First-principles data

- monoclinic BiSb₃O₉ (P2₁/m): r2SCAN shifted to the HSE06 gap E_onset (direct absorption, α = 1/μm) 4.07 eV, computed absorption onset relative to the band gap 0.39 eV, E_onset (direct absorption, α = 10/μm) 4.30 eV, direct absorption coefficient at 589 nm 0.00 per μm, ideal solar conversion efficiency of a 0.5 micron thick PV cell without phonon-assisted absorption 0.1 %
- UO2(SeO3) (P21/m): r2SCAN+rVV10 Pugh's ratio B/G 1.44, speed of longitudinal sound waves 3.24 km s⁻¹, shear sound velocity 1.94 km s⁻¹, average speed of sound 2.15 km s⁻¹, θD 261 K, lower limit of lattice thermal conductivity 0.66 W/(m K)
- orthorhombic BaSrLaWO₆ (P222): r2SCAN+U ΔHf -3.03 eV/atom
- hexagonal Y₂Ni₃Ge (P6₃/mmc): r2SCAN absorption cross section per unit volume of a small sphere in water from 400 to 700 nm 15 μm²/μm³, absorption cross section per unit volume of a small sphere in water from 700 to 1350 nm 4.7 μm²/μm³
- orthorhombic Zr₄Ru₃Rh (Pmmm): r2SCAN imaginary dielectric function ε2 (interband only) at 0.5 eV 61, imaginary dielectric function ε2 (interband only) at 0.75 eV 41, imaginary dielectric function ε2 (interband only) at 1 eV 29, imaginary dielectric function ε2 (interband only) at 1.25 eV 27, imaginary dielectric function ε2 (interband only) at 1.5 eV 25, imaginary dielectric function ε2 (interband only) at 2 eV 17
- orthorhombic HfCuGaAl (Pmmm): r2SCAN modulus of rigidity (G) 78.6 GPa, Young's modulus 196 GPa, Poisson ratio 0.24, D_calc 8.96 g/cm³, K 127 GPa, A^U 0.19
- Rb3OsCl8 (P63mc): r2SCAN+rVV10 saturation magnetisation μ_0M_s 0.10 T
- tetragonal Rb₃Pd₂F₇ (I4/mmm): r2SCAN effective mass of electrons in the (001) plane 2.8 m_e
- orthorhombic Pd₃Bi₂As (Cmc2₁): r2SCAN NN Pd–As separation 2.52 Å, NN Pd–Bi separation 2.79 Å
- monoclinic La₂Pd₆As (C2/m): r2SCAN imaginary dielectric function ε2 (interband only) at 3 eV 13, imaginary dielectric function ε2 (interband only) at 5 eV 9.8
- Fr4RhO4 (C2/m): r2SCAN+rVV10 conduction-band effective mass 4.60 m_e
- orthorhombic Rb₄AtBr₃ (Cmmm): HSE06 computed Eg^dir 4.43 eV, computed band-gap energy (incl. SOC) 3.72 eV, computed minimum vertical band gap in the presence of SOC 3.72 eV